Computed values

Compound & Symmetry & Case & Functional & Remark & Result \\
\hline
zircon-type HfSiO4 & - & defect pair of a phosphorus-for-silicon substitution and an yttrium-for-hafnium substitution, charge state -2, C1 symmetry & RPBE at r2SCAN's lattice & - & mean distance from P to 3 O neighbours (for the defect's P) 1.584 Å \\
amorphous InGaZnO4 of low density (5.53 g/cm³) & - & O atom (bonded to 1 Ga and 2 Zn; 3.45 Å from the defect) at an O vacancy (charge +2; the missing O was bonded to 1 In, 1 Ga and 2 Zn; nearest metals Zn at 1.5 Å, Ga at 2.3 Å, In at 2.4 Å, Ga at 3.2 Å and Zn at 3.3 Å) & LAK on r2SCAN geometries & such values missed their lab check; a learned potential made the glass & quadrupole coupling C_Q of ¹⁷O 4.98 MHz \\
protolysis reaction MoI4(g) + (CH3)3CNH2(g) → Mo((CH3)3CNH)I3(g) + HI(g) & - & - & ωB97X-D3(BJ) & - & reaction entropy at 298 K and 1 bar -10.1 J/(mol K); zero-point contribution to the reaction enthalpy -14.7 kJ/mol \\
nitrogen dangling bond with three Ga neighbours plus an added H atom, near the interface of a Si3N4 on GaN(1-100) stack & - & distance from interface 1 into the GaN: 0.8 Å & HISS & one site in one model; the carrier is trapped on other atoms nearby; a lower structure may be missing; not checked against measurements & binding energy (positive if bound) relative to a free H atom (charge 0 before and after) 4.99 eV \\
amorphous oxide of In and Zn in the atomic ratio 1:5 & - & Zn atom (bonded to 3 O; to 4 O without the defect; 1.76 Å from the defect) at an O vacancy (charge 0; the missing O was bonded to 4 Zn; nearest metals Zn at 1.6 Å, Zn at 1.7 Å, Zn at 1.8 Å, Zn at 2.0 Å and Zn at 3.4 Å) & LAK on r2SCAN geometries & such values missed their lab check; a learned potential made the glass & quadrupole coupling C_Q of ⁶⁷Zn -28.9 MHz \\
aniline adsorbed on zinc-blende ZnS(110), with one H2S for each top Zn, a third of them split into SH and H & - & coverage 0.82 per nm², reacted: its N on 1 Zn, H2S came loose from the slab, and in the surface 1 S-Zn bond opened & RPBE-D3//r2SCAN+rVV10 & not checked against measurements; other products may be lower & reactive adsorption energy from the gas (negative if exothermic) -0.78 eV \\
β-Ga2O3 & C2/m & N on O's site next to Zn on Ga's site, charge +3, spin 1/2, on the Ga site with 4 O at a mean 1.84 Å and the O site with 3 Ga at a mean 1.91 Å, about Cs symmetry, nucleus: Ga with 6 O at 1.86 to 2.25 Å, 2.62 Å from the atom with the most spin & r2SCAN on HSE06 geometries & - & net spin on the atom (in its Voronoi cell) 0.007 electrons \\
Cl diffusion along the coincidence interface of Cu(111) with C-terminated 3C-SiC(-1-1-1) & - & 13:9 surface unit cells, twist angle 13.9°, in-plane strain in SiC of -1.4% and -1.4% & RPBE & the same calculation in r2SCAN missed its lab check; an idealized interface & segregation energy from its most stable site in bulk Cu (negative if bound) -0.97 eV \\
amorphous oxide of Ga and Zn in the atomic ratio 2:1 & - & Zn atom (bonded to 4 O; 3.48 Å from the defect) at an O vacancy holding one H (charge +1; as H on metal; the missing O was bonded to 2 Ga and 1 Zn; nearest metals Ga at 1.6 Å, Zn at 1.9 Å, Ga at 2.1 Å, Zn at 3.4 Å and Zn at 3.7 Å) & r2SCAN & not checked against measurements; a learned potential made the glass; without the cell's charged background, about 0.2 eV higher per unit of positive charge; with the core hole its sign may differ & initial-state Zn 1s binding-energy shift (relative to its element's mean in the defect-free film) 0.29 eV; initial-state Zn 1s binding-energy shift (relative to the same atom without the defect) -0.27 eV \\
Ru2Al3 & I4/mmm & cobalt-for-ruthenium substitution & PBEsol on r2SCAN geometries & not checked against measurements & solution energy (against bulk Co and bulk Ru) 0.41 eV \\
p(2×2) asymmetric-dimer reconstruction of clean Ge(100) & - & B atom (bonded to 3 Cl, and to Ge of the surface) of intact adsorbed BCl3, at a coverage of 0.78/nm² & PBEsol ΔSCF on r2SCAN+rVV10 geometries & not checked against measurements; partly dissociated, with a bond stretched by over 18%; at best metastable, as a reacted form is lower; less sure, as electrons probably drifted into a level that the hole pulls down & core-level B 1s binding-energy shift (relative to B bonded to 3 Cl in gaseous BCl3) -3.71 eV \\
monoclinic HfO2(001) slab confined between the (001) faces of two TaN electrodes & - & N atom (bonded to 1 Al at 1.86 Å and 3 Ta at 2.11 to 2.34 Å; bonded to the added Al; in the electrode's outer plane) at Al on Ta's site (0.3 Å outside the electrode's outer plane) in a stack & LAK ΔSCF on r2SCAN geometries & atoms' shifts narrowly missed their lab check; one small model of the interface; the stack has a lower, rebuilt form; includes a wider rearrangement of the stack & core-level N 1s binding energy (from the Fermi level, calibrated to one measured line) 396.58 eV; core-level N 1s binding-energy shift (relative to the mean line inside the electrode without the defect) -1.06 eV \\
fluorinated monoclinic HfO2(-111), with 18.3 F per nm² & - & N atom (bonded to 3 Si) of intact adsorbed trisilylamine, coverage 0.76 per nm² & HSE06 ΔSCF on r2SCAN+rVV10 geometries & not checked against measurements; the surface is metastable, as it has a lower form; a bond of the surface opens & core-level N 1s binding-energy shift (relative to N bonded to 3 Si in gaseous SiH3(NSi2H6)) -0.14 eV \\
layered hexagonal phase of AlN with zirconium on 6.25% of the cation sites and a compensating cation-vacancy concentration of 2.08% of those sites, constrained to stay flat & - & on a wurtzite-phase (0001) template at +1% epitaxial strain, single quasirandom Al44Zr3N48 supercell & HSE06 on r2SCAN+rVV10 geometries & this method missed its lab check & calculated band gap (counting any defect levels) 3.63 eV \\
RhSi & Pnma & C trapped at a vacancy of Rh, C surrounded by 4 Si and 1 Rh, Si shifted off lattice sites, counting vacancy formation, C delivered from CH4 with H2 evolved, removed Rh relative to pure Rh & RPBE on rescaled r2SCAN geometries & not checked against measurements & solution energy (without zero-point energy) 5.60 eV; solution energy (with zero-point energy from r2SCAN) 5.07 eV \\
clean p(2×2)-reconstructed Si0.5Ge0.5(100) surface with asymmetric dimers & - & Mo atom (in C5MoO5; bonded to 5 C, and to Si and Ge of the surface) of reacted Mo(CO)6 (split into C5MoO5 (on Ge and Si) and CO (on Si)), at a coverage of 0.82/nm² & r2SCAN on r2SCAN+rVV10 geometries & one random arrangement of the alloy; other products may be lower & Bader charge of Mo (ground state) 1.25 e; Bader charge of Mo (with the core hole, counting its charge) 0.89 e; adsorbate's gain of Bader electrons with the core hole (which overstates the charge transfer) 0.52 \\
N substituting for O, with F added, near the a-Al2O3/a-InGaZnO4 interface & - & 6.5 angstroms inside the InGaZnO4 (amorphous) from interface 1 & TASK & one site in one model; a metastable level in HSE06; the glass itself may hold the carrier; includes a wider rearrangement of the stack; its depth differs with its charge; the same calculation in HSE06 missed its lab check & transition level above valence band of amorphous InGaZnO4 (+3/+2) 0.38 eV; transition level above valence band of amorphous InGaZnO4 (+1/0) 0.97 eV; transition level above valence band of amorphous InGaZnO4 (-1/-2) 0.21 eV \\
hydroxylated α-quartz SiO2(0001) with 9.7 geminal silanols per nm² & - & etch step (*O)2Si(OH)2 + HF(g) + HF(g) → (*O)2SiF(OH) + HF(g) + H2O(g) (HF replacing OH, with a second HF as the proton's relay), 1.44 nm² surface cell & RPBE//r2SCAN+rVV10 & r2SCAN+rVV10 missed its lab check on barriers & activation barrier (from the adsorbed state) 1.06 eV; overall barrier (largest rise from any state to a later one, desorption included) 1.06 eV \\
reconstructed bare β-Si3N4(0001) & - & one impact of a neutral 25 eV Cl atom, along the surface normal, targeted 0.1 Å off the highest Si atom, path 0.10 Å from Si (0.6 Å below the top) and 1.66 Å from N (at the top), 0 K slab & PBEsol molecular dynamics & not checked against measurements; one trajectory, not a mean & relaxed depth of the Cl that stays (below the host's highest atom, negative above it) -1.7 Å; number of the slab's bonds left broken (between the atoms that remain, after relaxing) 7; number of new bonds in the slab (between the atoms that remain, after relaxing) 7 \\
cubic SiC (3C, F-43m) with 6.25% of the carbon atoms replaced by lead (3.0×10²¹ cm⁻³) & - & regularly spaced neutral dopants, constrained to the pristine r2SCAN cell & r2SCAN & not checked against measurements & mean linear lattice strain if the cell were freed 2.570 %; linear lattice strain per dopant density 8.50 Å³; calculated change in the band gap from the dopants' lattice strain alone 0.050 eV \\
N substituting for O near the a-SiO2/a-InGaZnO4 interface & - & site in the amorphous InGaZnO4 film, 2.5 Å off interface 1, bonds to 1 gallium, 1 indium and 1 zinc & HSE06 & one site in one model; a metastable level; includes a wider rearrangement of the stack; not converged with the cell's size; this method missed its lab check & transition level above valence band of amorphous InGaZnO4 (+1/0) 1.49 eV; transition level below conduction band of amorphous InGaZnO4 (+1/0) 1.13 eV; transition level above valence band of amorphous SiO2 (+1/0) 1.86 eV; transition level below conduction band of amorphous SiO2 (+1/0) 5.61 eV \\
Ni(CH2CHCH2)Cp adsorbed on Ni-terminated δ-Ni2Si(100) (axes b < a < c) precovered with 5.7 CH3 per nm² & - & surface cell area 1.05 nm² & rev-vdW-DF2 & this method missed its lab check on clean surfaces & formation energy (against Ni(CH2CHCH2)Cp(g)) -0.64 eV \\
amorphous oxide of In and Zn in the atomic ratio 1:3 & - & O atom (bonded to 1 In and 3 Zn; 3.11 Å from the defect) at interstitial H (charge -1; as H on metal; nearest metals In at 1.8 Å, Zn at 2.5 Å, Zn at 2.6 Å, Zn at 2.7 Å and Zn at 3.2 Å) & LAK on r2SCAN geometries & such values missed their lab check; a learned potential made the glass; usually not the lowest form at this charge & quadrupole coupling C_Q of ¹⁷O -1.77 MHz \\
wurtzite GaN & P63mc & Cd on Ga's site next to a vacancy of N, charge +1, spin 1/2, about Cs symmetry, nucleus: Ga with 4 N at 1.93 to 1.98 Å, 5.45 Å from the atom with the most spin, mean of 2 alike & HSE06 & this charge is never the stable one; rough, as it's sensitive to the k-mesh; the isotropic part lacks core polarization & principal ⁶⁹Ga hyperfine value (smallest in size) 15.7 MHz; principal ⁶⁹Ga hyperfine value (middle in size) 16.0 MHz; principal ⁶⁹Ga hyperfine value (largest in size) 21.0 MHz \\